DFT results

With r2SCAN meta-GGA, we obtain for hexagonal Zr$_{5}$Si$_{3}$Sb (space group P6$_{3}$/mcm, no. 193) an interband imaginary permittivity ε″ at 0.5 eV of 42, an interband imaginary permittivity ε″ at 0.75 eV of 41, an interband imaginary permittivity ε″ at 1 eV of 35, an interband imaginary permittivity ε″ at 1.25 eV of 29, an interband imaginary permittivity ε″ at 1.5 eV of 26 and an interband imaginary permittivity ε″ at 2 eV of 21.
With r2SCAN+U, we obtain for trigonal BaMo(AsO$_{4}$)$_{2}$ (space group P-3, no. 147) a mean Bader effective charge Q$_{B}$ of Ba of 1.70 e, a mean Bader effective charge Q$_{B}$ of Mo of 2.48 e, a mean Bader effective charge Q$_{B}$ of As of 2.82 e and a mean Bader effective charge Q$_{B}$ of O of -1.23 e.